First-principles data

| formula | symmetry | method | result |
|---|---|---|---|
| C12H10Cl3NO3S | #11 | r²SCAN+rVV10 | absolute value of the nuclear quadrupole coupling constant of sulfur 2.39 MHz; highest-frequency S NQR line 1.20 MHz |
| CsMoO2(PO4) | #70 | DFT (r2SCAN) | absolute value of the nuclear quadrupole coupling constant of molybdenum 4.17 MHz; highest-frequency Mo NQR line 1.16 MHz; Vzz at the P nucleus 2.46 ×10²¹ V/m²; P quadrupolar asymmetry parameter ηQ 0.88 |
| ZrPdAu | #107 | DFT (r2SCAN) | absolute value of the nuclear quadrupole coupling constant of palladium 81.2 MHz; highest-frequency Pd NQR line 24.3 MHz |
| Hf2GeAs | #166 | DFT (r2SCAN) | absolute value of the nuclear quadrupole coupling constant of germanium 0.593 MHz; highest-frequency Ge NQR line 0.099 MHz; Vzz at the As nucleus -0.36 ×10²¹ V/m²; As quadrupolar asymmetry parameter ηQ 0.00; absolute value of the nuclear quadrupole coupling constant of arsenic 2.73 MHz; highest-frequency As NQR line 1.37 MHz |
| Sr3La3YTe8 | #166 | r²SCAN+rVV10 | absolute value of the nuclear quadrupole coupling constant of lanthanum 5.84 MHz; highest-frequency La NQR line 1.17 MHz; Vzz at the Y nucleus -0.35 ×10²¹ V/m²; Y quadrupolar asymmetry parameter ηQ 0.00 |
| Cs2RbBi | #194 | r²SCAN+rVV10 | absolute value of the nuclear quadrupole coupling constant of rubidium 26.0 MHz; highest-frequency Rb NQR line 13.0 MHz; Vzz at the Bi nucleus 2.46 ×10²¹ V/m²; Bi quadrupolar asymmetry parameter ηQ 0.00; absolute value of the nuclear quadrupole coupling constant of bismuth 25.1 MHz; highest-frequency Bi NQR line 4.18 MHz |
| manganese(IV) oxide | #60 | r²SCAN+U | absolute value of the nuclear quadrupole coupling constant of oxygen 6.60 MHz; highest-frequency O NQR line 1.95 MHz |
| CaLa2Pd4Ge3 | #115 | DFT (r2SCAN) | absolute value of the nuclear quadrupole coupling constant of lanthanum 31.0 MHz; highest-frequency La NQR line 6.27 MHz |
| La8Ga2Al | #71 | DFT (r2SCAN) | absolute value of the nuclear quadrupole coupling constant of aluminum 5.35 MHz; highest-frequency Al NQR line 1.59 MHz |
| LiNb2OTe4Cl10 | #1 | r²SCAN+rVV10 | absolute value of the nuclear quadrupole coupling constant of oxygen 0.898 MHz; highest-frequency O NQR line 0.269 MHz |
| Co2Ni2Pt7 | #2 | DFT (r2SCAN) | absolute value of the nuclear quadrupole coupling constant of nickel 11.4 MHz; highest-frequency Ni NQR line 5.81 MHz |
| ScZrGa4 | #71 | DFT (r2SCAN) | absolute value of the nuclear quadrupole coupling constant of zirconium 17.9 MHz; highest-frequency Zr NQR line 5.08 MHz; Vzz at the Ga nucleus 3.46 ×10²¹ V/m²; Ga quadrupolar asymmetry parameter ηQ 0.06; absolute value of the nuclear quadrupole coupling constant of gallium 14.3 MHz; highest-frequency Ga NQR line 7.17 MHz |
| MgZn2In | #38 | DFT (r2SCAN) | absolute value of the nuclear quadrupole coupling constant of indium 125 MHz; highest-frequency In NQR line 20.5 MHz |
| KCuHfTe2S | #63 | r²SCAN+rVV10 | absolute value of the nuclear quadrupole coupling constant of copper 15.0 MHz; highest-frequency Cu NQR line 8.22 MHz; Vzz at the Hf nucleus -6.39 ×10²¹ V/m²; Hf quadrupolar asymmetry parameter ηQ 0.01; absolute value of the nuclear quadrupole coupling constant of hafnium 521 MHz; highest-frequency Hf NQR line 112 MHz |
| VCrC | #156 | DFT (r2SCAN) | absolute value of the nuclear quadrupole coupling constant of chromium 8.78 MHz; highest-frequency Cr NQR line 4.39 MHz; Vzz at the C nucleus 0.04 ×10²¹ V/m² |
| Tl2PbHfCl8 | #10 | r²SCAN+rVV10 | absolute value of the nuclear quadrupole coupling constant of hafnium 1051 MHz; highest-frequency Hf NQR line 222 MHz |